We ran GGA-PBEsol on TlInS2-II (R-3m) and found that its lattice constant a is 3.845 Å, its lattice constant c is 21.97 Å, its density is 6.791 g/cm³ and its mean distance to the nearest neighbour is 2.769 Å. Experiment gives TlInS2 (R-3m) a = 3.83, c = 22.23 Å (α-NaFeO2 type, normal conditions, quenched high-pressure phase). When monoclinic ordered Hf0.5Zr0.5S1.5Te0.5 (#8) ((100) biaxial strain, ε = +0.75%) is calculated with r2SCAN+D3(BJ), the lattice constant a is 14.10 Å, the lattice constant b is 3.762 Å, the lattice constant c is 6.491 Å, the density is 5.361 g/cm³, the mean distance to the nearest neighbour is 2.599 Å and the shortest distance from S to its first shell of neighbours is 2.522 Å. When orthorhombic ordered Hf0.5Zr0.5O2 (#31) is calculated with r2SCAN meta-GGA, the lattice constant a is 3.325 Å, the lattice constant b is 5.549 Å, the lattice constant c is 6.471 Å, the density is 9.284 g/cm³ and the mean distance to the nearest neighbour is 2.137 Å. When tetragonal ordered Sr0.5Ca0.5RuSi0.25Ge0.75 (#107) ((001) biaxial strain, ε = +0.8%) is calculated with r2SCAN meta-GGA, the lattice constant a is 6.178 Å, the lattice constant c is 13.77 Å, the density is 5.720 g/cm³, the mean distance to the nearest neighbour is 2.643 Å, the shortest distance from Ca to its first shell of neighbours is 2.981 Å and the longest distance from Ca to its first shell of neighbours is 3.635 Å. When orthorhombic GeSe2 (#43) is calculated with r2SCAN meta-GGA, the lattice constant a is 12.41 Å, the lattice constant b is 23.89 Å, the lattice constant c is 7.411 Å, the density is 4.181 g/cm³ and the mean distance to the nearest neighbour is 2.367 Å. In the lab, GeSe2 (amorphous) shows a density of 4.16 g/cm³ (293 K). When hexagonal PdPtLa2P2 (#187) ((0001) biaxial strain, ε = +2%) is calculated with r2SCAN meta-GGA, the lattice constant a is 4.333 Å, the lattice constant c is 7.983 Å, the density is 8.203 g/cm³, the mean distance to the nearest neighbour is 2.734 Å, the shortest distance from Pt to its first shell of neighbours is 2.502 Å and the longest distance from Pt to its first shell of neighbours is 2.502 Å. We ran HSE06 hybrid DFT on monoclinic Ga3Al3InP4Sb3 (#8) ((001) biaxial strain, ε = -3%) and found that its lattice constant a is 13.28 Å, its lattice constant b is 3.977 Å, its lattice constant c is 12.57 Å, its density is 4.499 g/cm³, its mean distance to the nearest neighbour is 2.421 Å and its shortest distance from Ga to its first shell of neighbours is 2.341 Å. When tetragonal Al2CuZr (#123) is calculated with r2SCAN meta-GGA, the lattice constant a is 4.046 Å, the lattice constant c is 3.962 Å, the density is 5.345 g/cm³ and the mean distance to the nearest neighbour is 2.831 Å. When orthorhombic CoW (#51) ((001) biaxial strain, ε = +0.75%) is calculated with r2SCAN meta-GGA, the lattice constant a is 4.295 Å, the lattice constant b is 2.661 Å, the lattice constant c is 4.527 Å, the density is 15.59 g/cm³, the mean distance to the nearest neighbour is 2.570 Å and the shortest distance from W to its first shell of neighbours is 2.570 Å. We ran r2SCAN meta-GGA on wurtzite BP (P63mc) and found that its lattice constant a is 3.191 Å, its lattice constant c is 5.296 Å, its density is 2.972 g/cm³, its mean distance to the nearest neighbour is 1.959 Å and its mean distance from P to its 4 nearest neighbours is 1.965 Å. Experimentally, BP (cubic, F-43m) has a density of 2.97 g/cm³. When SnTiS2Se2 (P3m1) (at 2 GPa) is calculated with r2SCAN+rVV10, the lattice constant a is 3.597 Å, the lattice constant c is 23.28 Å, the density is 4.947 g/cm³, the mean distance to the nearest neighbour is 2.533 Å, the shortest distance from S to its first shell of neighbours is 2.432 Å and the longest distance from S to its first shell of neighbours is 2.554 Å. We ran r2SCAN meta-GGA on tetragonal NbRb2SeCl5 (#107) and found that its lattice constant a is 7.156 Å, its lattice constant c is 10.34 Å, its density is 3.261 g/cm³, its mean distance to the nearest neighbour is 2.676 Å, its shortest distance from Cl to its first shell of neighbours is 2.417 Å and its longest distance from Cl to its first shell of neighbours is 2.604 Å. We ran r2SCAN+D3(BJ) on monoclinic C2F6S (#11) (at p = 3 GPa) and found that its lattice constant a is 5.280 Å, its lattice constant b is 6.801 Å, its lattice constant c is 5.925 Å, its density is 2.723 g/cm³, its mean distance to the nearest neighbour is 1.437 Å and its shortest distance from F to its first shell of neighbours is 1.346 Å. We ran r2SCAN meta-GGA on tetragonal Al2CO (#115) ((001) biaxial strain, ε = +3%) and found that its lattice constant a is 3.371 Å, its lattice constant c is 3.955 Å, its density is 3.030 g/cm³, its mean distance to the nearest neighbour is 1.946 Å, its shortest distance from C to its first shell of neighbours is 1.939 Å and its longest distance from C to its first shell of neighbours is 1.939 Å. When unstrained Al2CO (wurtzite type, P63mc) is measured, the density is 3.09 g/cm³ (X-ray density, x-ray diffraction). We ran GGA-PBEsol on triclinic AlAg2AsS4 (#1) ((001) biaxial strain, ε = +2.4%) and found that its lattice constant a is 5.145 Å, its lattice constant b is 6.107 Å, its lattice constant c is 6.382 Å, its density is 4.339 g/cm³, its mean distance to the nearest neighbour is 2.327 Å and its shortest distance from S to its first shell of neighbours is 2.200 Å. We ran HSE06+D3 on rhombohedral BaSeSO6 (#146) and found that its lattice constant a is 6.392 Å, its lattice constant c is 17.39 Å, its density is 2.789 g/cm³, its mean distance to the nearest neighbour is 1.656 Å, its shortest distance from S to its first shell of neighbours is 1.437 Å and its longest distance from S to its first shell of neighbours is 1.437 Å. We ran r2SCAN meta-GGA on InGa5Sb6 (R3) and found that its lattice constant a is 7.569 Å, its lattice constant c is 21.63 Å, its density is 5.543 g/cm³ and its mean distance to the nearest neighbour is 2.667 Å. We ran GGA-PBEsol on monoclinic KHClI (#6) (remark: doubtful) and found that its lattice constant a is 4.835 Å and its lattice constant c is 6.618 Å. We ran r2SCAN meta-GGA on Mg2Si2PAs3 (C2) and found that its lattice constant a is 12.02 Å, its lattice constant b is 5.886 Å, its lattice constant c is 5.849 Å, its density is 3.294 g/cm³, its mean distance to the nearest neighbour is 2.370 Å and its β of the conventional cell is 118.5 °. When monoclinic ordered Cu2HgSi0.5Ge0.5S4 (#6) ([100] axis strained uniaxially by +0.5%) is calculated with HSE06 hybrid DFT, the lattice constant a is 6.346 Å, the lattice constant b is 7.671 Å, the lattice constant c is 6.549 Å, the density is 5.274 g/cm³, the mean distance to the nearest neighbour is 2.267 Å and the shortest distance from Hg to its first shell of neighbours is 2.545 Å. When rhombohedral Sb2S2Se (#166) is calculated with HSE06+D3, the lattice constant a is 3.915 Å, the lattice constant c is 28.66 Å, the density is 5.063 g/cm³ and the mean distance to the nearest neighbour is 2.714 Å. When rhombohedral ordered Sr0.5Ca0.5S0.5Se0.5 (#160) is calculated with r2SCAN meta-GGA, the lattice constant a is 4.236 Å, the lattice constant c is 20.79 Å, the density is 3.680 g/cm³ and the mean distance to the nearest neighbour is 2.956 Å. We ran GGA-PBEsol on orthorhombic PdPt3Si2 (#21) and found that its lattice constant a is 5.572 Å, its lattice constant b is 5.891 Å, its lattice constant c is 5.565 Å, its density is 13.60 g/cm³ and its mean distance to the nearest neighbour is 2.458 Å. When tetragonal Co2RuZrC (#123) is calculated with r2SCAN meta-GGA, the lattice constant a is 3.843 Å, the lattice constant c is 4.041 Å, the density is 8.967 g/cm³, the mean distance to the nearest neighbour is 2.100 Å and the mean distance from Zr to its 12 nearest neighbours is 2.764 Å. When In2GaAs2Sb (P-3m1) is calculated with r2SCAN meta-GGA, the lattice constant a is 3.967 Å, the lattice constant c is 10.25 Å, the density is 6.785 g/cm³, the mean distance to the nearest neighbour is 2.806 Å, the shortest distance from Sb to its first shell of neighbours is 3.077 Å and the longest distance from Sb to its first shell of neighbours is 3.077 Å. When orthorhombic ordered Ta1.5Nb2.5Au (#38) (at p = 4 GPa) is calculated with r2SCAN meta-GGA, the lattice constant a is 3.443 Å, the lattice constant b is 4.399 Å, the lattice constant c is 23.03 Å, the density is 13.34 g/cm³, the mean distance to the nearest neighbour is 2.793 Å and the shortest distance from Nb to its first shell of neighbours is 2.793 Å. We ran r2SCAN meta-GGA on tetragonal GeSi11 (#115) and found that its lattice constant a is 3.859 Å, its lattice constant c is 16.36 Å, its density is 2.600 g/cm³ and its mean distance to the nearest neighbour is 2.360 Å. When Cu4Zr2Se3S3 (Cm) (-4.5% biaxial strain in the (001) plane) is calculated with r2SCAN meta-GGA, the lattice constant a is 18.20 Å, the lattice constant b is 3.640 Å, the lattice constant c is 6.943 Å, the density is 5.582 g/cm³, the mean distance to the nearest neighbour is 2.319 Å and the shortest distance from S to its first shell of neighbours is 2.243 Å. We ran r2SCAN meta-GGA on tetragonal ordered Mg0.5Zn0.5S0.5Se0.5 (#115) ((001) biaxial strain, ε = +3%) and found that its lattice constant a is 4.121 Å, its lattice constant c is 10.91 Å, its density is 3.596 g/cm³, its mean distance to the nearest neighbour is 2.444 Å, its shortest distance from Se to its first shell of neighbours is 2.475 Å and its longest distance from Se to its first shell of neighbours is 2.560 Å. We ran HSE06+D3 on cubic Ar (#223) (at p = 1.5 GPa) and found that its lattice constant a is 6.417 Å, its density is 2.008 g/cm³, its mean distance to the nearest neighbour is 3.303 Å, its shortest distance from Ar to its first shell of neighbours is 3.208 Å and its longest distance from Ar to its first shell of neighbours is 3.930 Å. In experiments on Ar (fcc, Fm-3m) at ambient pressure, the density is 1.77 g/cm³. When monoclinic IrSbP (#14) ((001) biaxial strain, ε = +3%) is calculated with r2SCAN meta-GGA, the lattice constant a is 6.432 Å, the lattice constant b is 6.378 Å, the lattice constant c is 6.223 Å, the density is 9.779 g/cm³, the mean distance to the nearest neighbour is 2.450 Å and the shortest distance from P to its first shell of neighbours is 2.369 Å. We ran r2SCAN meta-GGA on rhombohedral ordered In0.8Ga0.2P0.4Sb0.6 (#160) ((0001) biaxial strain, ε = -1%) and found that its lattice constant a is 4.347 Å, its lattice constant c is 54.23 Å, its density is 5.367 g/cm³, its mean distance to the nearest neighbour is 2.615 Å, its shortest distance from Sb to its first shell of neighbours is 2.663 Å and its longest distance from Sb to its first shell of neighbours is 2.831 Å.